First-principles data

Pd2PtB (Pmmn) / r²SCAN / size of the B NMR quadrupolar coupling C_Q: 0.528 MHz / highest B NQR frequency: 0.271 MHz
YPd8Cu4 (I4/mmm) / r²SCAN / per-atom electron population of the occupied Y(4d) states: 1.8 / occupied Y 4d band centre relative to E_F: -2.81 eV / per-atom electron population of the occupied Pd(4d) states: 9.4 / occupied Pd 4d band centre relative to E_F: -2.47 eV / per-atom electron population of the occupied Cu(3d) states: 9.8 / occupied Cu 3d band centre relative to E_F: -2.35 eV
BaInBrCl2 (P21/m) / r2SCAN+rVV10 / energy above the convex hull: 109 meV/atom / cohesive energy per atom: 3.80 eV/atom / crystal density: 4.01 g/cc
Sc4Zr5 (I4/mmm) / r²SCAN / ⟨V_Bader⟩(Sc): 16.1 Å3 / ⟨V_Bader⟩(Zr): 30.0 Å3